DFT results

1. TaH(CH3)3Cl adsorbed on Al-terminated Al3Ta(110): rev-vdW-DF2 Ta-Cl bond length within the adsorbate 2.54 Å, Ta-H bond length within the adsorbate 1.84 Å